Computed values

geikielite (MgTiO3), (10-11)-oriented surface, 12.5 Å thick | r²SCAN+D3(BJ) | computed minimum vertical band gap: 3.860 eV; vs lab value: bulk MgTiO3 (geikielite, R-3): band gap 3.7 eV
monoclinic ZrTaSn2S8 [P2/m], neutral tin self-interstitial (Sn_i), supercell size: 24 atoms, reference: pure elements | HSE06+D3(BJ) (remark: doubtful: it includes the strain energy of another functional's geometry) | formation enthalpy: 0.82 eV
triclinic Sc5Ir3 [P-1], neutral iridium vacancy (VIr) (9-fold site), 32-site supercell, μ_Sc at the Sc-rich limit | r2SCAN meta-GGA | formation enthalpy: 0.38 eV
monoclinic Mg3Zn2 [C2/m], copper substitutional on zinc (CuZn), 1 out of 12 | r2SCAN meta-GGA | DOS near E_F (about ±0.4 eV): 0.286 states/eV per atom
hexagonal LiBaBi [P63/mmc] | DFT (PBEsol) (remark: without LO-TO splitting) | maximum zone-center phonon frequency (no LO-TO splitting): 320 cm-1
W2C [P-31m], Mo substituting for W, 1 in 18 | DFT (PBEsol) | DOS near E_F (about ±0.4 eV): 0.550 states/eV per atom
CrNi5 [P4/mmm] | r²SCAN+rVV10 | heat of formation: 0.07 eV per atom
PbSn4S5 [I4], (100) surface, 13.7 Å film | r2SCAN meta-GGA | surface energy per unit area: 0.11 J/m²
rhombohedral TiCoSi4 [R-3m], germanium substitutional on silicon (GeSi) (6-fold site), 1 out of 16 | HSE06 hybrid DFT (remark: doubtful: it includes the strain energy of another functional's geometry) | substitution energy: 0.61 eV
tetragonal TiTaRu6 [P4/mmm], neutral ruthenium vacancy (VRu) (next to 8 Ru, 2 Ta and 2 Ti), supercell size: 32 atoms, reference: pure elements | HSE06 hybrid DFT (remark: doubtful: it includes the strain energy of another functional's geometry) | formation enthalpy: 2.20 eV
orthorhombic BiGaO3 [Pmc21], (010)-oriented surface, 17.6 Å thick | HSE06 hybrid DFT | E_vac − E_CBM: 3.47 eV
cubic Ag3Te [Pm-3m], lead substitutional on silver (PbAg), 1 out of 24 | r2SCAN meta-GGA (remark: doubtful) | substitution energy: 0.27 eV
monoclinic Sr3Ca5LuAs6 [C2/m], two widely spaced dopants | r2SCAN meta-GGA | shortest Lu–Lu distance: 6.227 angstrom
orthorhombic NiAg2Cu5 [Pmmm] | TASK | DOS near E_F (about ±0.4 eV): 0.386 states/eV per atom
trigonal Mg3Pb3P2TeO14 [P321], arsenic substitutional on phosphorus (AsP), 1 out of 4 | DFT (PBEsol) | substitution energy: 3.93 eV
orthorhombic Ba2Al4Si3Ge [C222], arsenic substitutional on silicon (AsSi) (5-fold site), 1 out of 9 | HSE06 hybrid DFT | DOS near E_F (about ±0.4 eV): 0.298 states/eV per atom
rhombohedral La4Ti3O12 [R-3], gold substitutional on titanium (AuTi) (site 1 of 2), 1 out of 6 | HSE06 hybrid DFT | substitution energy: 11.75 eV
tetragonal AgPbSeF [P4/nmm], (100)-oriented surface, 8.2 Å thick | vdW-DF3-opt2 (remark: doubtful: it includes the strain energy of another functional's geometry) | surface energy per unit area: 0.55 J/m²
MgCdSeTe [Cc] | r2SCAN meta-GGA | electron effective mass: 0.16 m₀
tetragonal MgTiNi [P4/nmm], (100)-oriented surface, 4.5 Å thick | r2SCAN meta-GGA | mean nearest-neighbour (NN) spacing: 2.562 angstrom | film thickness measured between the outermost atomic centers: 3.341 angstrom | separation of the closest pair of atoms: 2.396 angstrom
cubic La3AlO [Pm-3m], nitrogen substitutional on oxygen (NO), 1 out of 8 | r2SCAN meta-GGA | DOS near E_F (about ±0.4 eV): 0.600 states/eV per atom
W2Ti3V3Si8 [Pmm2], Mo substituting for W (next to 6 Si, 2 Ti and 4 W), 1 in 4 | OFR2 | DOS near E_F (about ±0.4 eV): 0.576 states/eV per atom
tetragonal TiCu3Zn4 [P4/mmm], lithium substitutional on copper (LiCu) (site 3 of 3), 1 out of 12 | r2SCAN meta-GGA | substitution energy: -0.46 eV
Cs2GeBr6 [Fm-3m], neutral Ge vacancy, 36-atom cell, from the pure elements | r²SCAN+rVV10 | formation enthalpy: 5.49 eV
rock-salt SrS [Fm-3m], (110) surface, 6.3 Å film | MS2 | E_vac − E_CBM: 2.09 eV
AgZnGaSe3 [Cm] | r2SCAN meta-GGA | heat of formation: -0.62 eV per atom
KAgF5 [C2/m] | r2SCAN meta-GGA | DOS near E_F (about ±0.2 eV): 0.072 states/eV per atom
orthorhombic MgPdCuO4 [Imma] | HISS | computed widest band gap in the vicinity of the Fermi level: 2.558 eV | computed highest occupied to lowest unoccupied eigenvalue gap: 2.558 eV | largest local spin magnetic moment μ_spin: 0.783 μB
rhombohedral TeO3 [R-3c], (10-10)-oriented surface, 4.3 Å thick | r²SCAN+D4 (remark: doubtful: the cells may differ in a second way, such as a distortion that only some of them made, so their differences needn't come from the stated change) | surface energy per unit area: 0.95 J/m²
orthorhombic Hf2ZrNi [Pnma], (100)-oriented surface, 8.8 Å thick | PET-OMat-S (machine-learned potential) | surface energy per unit area: 1.74 J/m²
trigonal CoSb2O6 [P-31m], neutral cobalt antisite on the antimony site (CoSb), supercell size: 27 atoms, reference: pure elements | DFT (PBEsol) (remark: not the ground state) | formation enthalpy: 2.17 eV
Ba2AgGa3 [Fmmm], Rb substituting for Ba (next to 2 Ag and 10 Ga), 1 in 8 | r2SCAN meta-GGA | substitution energy: 1.63 eV